Formula, Case, Theory, Average Sc-O bond distance [angstrom], Shortest non-bonded O...H distance between molecules [angstrom], Shortest non-bonded C...H distance between molecules [angstrom], Closest approach of hydrogen atoms in different molecules [angstrom]
solid Sc(C7H9O2)3 (C7H9O2 has SMILES CC(=O)C1=C([O-])CCC1), "molecular crystal, space group P21/c, 4 formula units per primitive cell, hypothetical packing copied from the Al analogue", rev-vdW-DF2, 2.105, 2.26, 2.53, 2.20